LAK on r²SCAN geometries gives an In atom (bonded to 6 O at 2.14 to 2.30 Å) in a-InGaZnO4 cooled at a rate of 270 × 10¹² K/s (defect-free, quenched sample 7) (remark: such values missed their lab check, which had only other elements; a learned potential made the glass) a QCC C_Q for In-115 of -134 MHz.